First-principles data

Crystal & Space group & Case & Functional & Remark & Classical hole capture barrier at charge +2 from the configuration coordinate diagram [eV] & Marcus barrier for hole capture in charge state +2 [eV] \\
\hline
monoclinic HfO$_2$ & P2$_1$/c, monoclinic & complex formed by a vacant O site and substitutional S on the O site (Va$_{\mathrm{O}}$–S$_{\mathrm{O}}$), O sites: CN = 3 to Hf, d$_{avg}$ = 2.08 Å, and CN = 3 to Hf, d$_{avg}$ = 2.08 Å, M = 1 μB (q = +3), 0 μB (q = +2), metastable at q = +2 & DD-r2SCAN & it has rearranged away from the named sites; one charge is never the lowest (negative U); the host also self-traps holes; such barriers missed their lab check, and real ones can be far lower & 0.07 & 0.03 \\